Calculated properties

crystal & symmetry & system & theory & calculated band gap [eV] & experiment \\
\hline
bismuth niobate (BiNbO4) & C2 & using the BiVO4 cell parameters & DD-r2SCANH & 5.77 & unstrained BiNbO4 (phase not stated): band gap = 2.6 eV \\